Simulation summary

| Crystal | Symmetry | Case | Theory | Remark | Energy of formation [eV] |
|---|---|---|---|---|---|
| PdMoTi2 | Fm-3m | neutral palladium vacancy, supercell size: 32 atoms, reference: pure elements | optB86b-vdW | doubtful: it includes the strain energy of another functional's geometry | 3.42 |